Simulation summary

B-Ta2O5
functional: SevenNet-0 (machine-learned potential)
formation energy: -2.87 eV/atom
lab value: Ta2O5 (phase not stated): formation enthalpy = -3.05 eV/atom